Simulation summary

| Compound | Symmetry | Case | Method | Remark | Directionally averaged hole effective mass (harmonic mean) [m₀] |
|---|---|---|---|---|---|
| C16H10HgN4S4 | C2 | (001)-plane biaxial strain: -2.4% | LDA | doubtful | 8.423 |